| Compound | Space group | Case | Theory | Result |
|---|---|---|---|---|
| CuAlNBr | I212121 | +1.6% biaxial strain in the (001) plane | GGA-PBEsol | strain energy Es 4.721 meV per atom; half-trace of the in-plane stress tensor (compression negative) 2.913 GPa |
| WTe₂ | - | 2D sheet, +1.5% uniaxial strain along a shortest lattice vector | Stillinger-Weber (force field) | strain energy Es 2.123 meV per atom; uniaxial stress (tension positive) 1.221 N/m |
| beta-tridymite SiO₂ | - | -1% biaxial strain in the (0001) plane | CHGNet 0.3.0 (machine-learned potential) | strain energy Es 2.724 meV per atom; half-trace of the in-plane stress tensor (compression negative) -2.543 GPa |
| tetragonal ZrHfO₄ | #115 | -1% biaxial strain in the (001) plane | RPBE | strain energy Es 4.102 meV per atom; half-trace of the in-plane stress tensor (compression negative) -5.304 GPa |
| CdMnSe2 | Cm | -1.6% biaxial strain in the (010) plane | PET-OMat-S (machine-learned potential) | strain energy Es 2.641 meV per atom; half-trace of the in-plane stress tensor (compression negative) -0.941 GPa |
| In5P3As2 | Cm | +2.4% uniaxial strain along [010] | PET-OMAD-S (machine-learned potential) | strain energy Es 3.603 meV per atom; tension-positive uniaxial stress 1.767 GPa |
| rhombohedral K₄InTaCl₁₂ | #166 | -3% biaxial strain in the (0001) plane | PET-OMAD-S+D3(BJ) (machine-learned potential) | strain energy Es 6.276 meV per atom; half-trace of the in-plane stress tensor (compression negative) -1.441 GPa |
| Ti2SeS | Pmm2 | +3.6% biaxial strain in the (010) plane | GGA-PBE | strain energy Es 33.30 meV per atom; half-trace of the in-plane stress tensor (compression negative) 8.825 GPa |